Calculated properties

When [As(HPO4)(OH)2]- (solvent: water) (trigonal pyramidal, singlet, ligand bound by 1 phosphoryl O, protonated at phosphoryl O; ligand, in any protonation state: phosphate) is calculated with B3LYP-D4/C-PCM with no outer waters, the bond length from As to the ligand's phosphoryl O is 1.855 Å, the shortest arsenic–hydroxide bond length is 1.787 Å and the maximum As–OH bond distance is 1.841 Å.
When aqueous [As(H2PO4)(OH)2] (trigonal pyramidal, singlet, ligand bound by 1 phosphoryl O, protonated at phosphoryl O ×2; ligand, in any protonation state: phosphate) is calculated with B3LYP-D4/C-PCM with no outer waters, the bond length from As to the ligand's phosphoryl O is 1.892 Å and the As–O distance to the hydroxido ligand is 1.813 Å.